First-principles data

Within r2SCAN+rVV10, the cerium silver antimonide CeAgSb2 in P4/nmm is found to have a Ce 5d orbital occupancy per atom of 2.3, an E_F-referenced center of mass of the occupied Ce 5d partial DOS of -2.60 eV, a Ce 4f orbital occupancy per atom of 1.2, an E_F-referenced center of mass of the occupied Ce 4f partial DOS of -0.26 eV, an Ag 4d orbital occupancy per atom of 9.8 and an E_F-referenced center of mass of the occupied Ag 4d partial DOS of -4.86 eV.